DFT results

DFT-r2SCAN gives Sr4In2Zn6Sn3Ge5 [Fmm2] (-1.5% biaxial strain in the (001) plane) (remark: doubtful) a DOS near E_F (about ±0.4 eV) of 0.165 states/eV per atom.